DFT results

Crystal; Functional; Minimum Au-Au distance [Å]
the Σ3 (55-1)/(117)[1-10] asymmetric tilt grain boundary in fcc Au; r2SCAN meta-GGA; 2.80